Calculated properties

| Crystal | System | Theory | Remark | Interatomic distance between the reacting silicon and chlorine atoms at the transition state [angstrom] | Interatomic distance between the reacting hafnium and oxygen atoms at the transition state [angstrom] | Interatomic distance between the reacting silicon and oxygen atoms at the transition state [angstrom] | Interatomic distance between the reacting hafnium and chlorine atoms at the transition state [angstrom] |
|---|---|---|---|---|---|---|---|
| amorphous WO3 with 4.1 OH per nm² (a model of tungsten's native oxide) | reaction O-[C5H13O2Si]* + HfCl4 → O-HfCl3* + [C5H13O2Si]Cl at a full inhibitor layer of trimethoxy(propyl)silane (bound by Si(nPr)(OMe)3 + H* → SiC5H13O2* + CH4O; 2.0 per nm²), less one molecule per cell,, 1.46 nm² cell | r2SCAN+rVV10 | an unconfirmed saddle; one patch of a glass that a learned potential made | 2.40 | 2.84 | 2.16 | 2.53 |